Calculated properties

[DFT-r2SCAN] interstitial H in amorphous SnO2 (remark: a learned potential made the glass; not checked against measurements; the RPA puts such levels lower in energy): standard deviation over samples of the transition level (+1/-1, between each charge's most stable site, counting only the hydride at -1) = 0.06 eV